First-principles data

| formula | system | theory | remark | final-state relaxation term in BE(Zn 2p3/2) − BE(substrate Zn 2p3/2) [eV] |
|---|---|---|---|---|
| hydroxylated wurtzite ZnO(0001), with 5.6 bridging OH per nm² | surface Zn atom (bonded to 4 O; 1.2 Å below the adsorbate-free surface's top heavy atom) beside intact adsorbed iPrOH, coverage 0.92 per nm² | r²SCAN ΔSCF on r²SCAN+rVV10 geometries | the slab has an unscreened polarization field; at best metastable, as a reacted form is lower; a bond of the surface opens | 0.22 |